formula, symmetry, case, measured, method, remark, static dielectric constant
Na3HF2, Immm, +0.8% uniaxial strain along [001], -, r²SCAN, -, 5.7
Cs6OS2, #164, -, -, r2SCAN+D3(BJ), -, 18.2
NaCuC2, #123, "(110) biaxial strain, ε = -2%", -, r2SCAN+D4, doubtful, 6.7
As4SiS8, F-43m, at 0.5 GPa, -, GGA-PBEsol, -, 24.2
beryllium oxide, #136, -, BeO (P63mc): static permittivity 6.7 (at 1 GHz), r²SCAN, -, 6.8
BiTeF, #186, -, -, GGA-PBEsol, -, 32.0
theta-alumina, -, -, Al2O3 (alumina): static permittivity 9.8 (at 100 MHz), r²SCAN, -, 8.3
AlGaSb2O8, #3, "(001) biaxial strain, ε = -1%", -, GGA-PBEsol, -, 12.4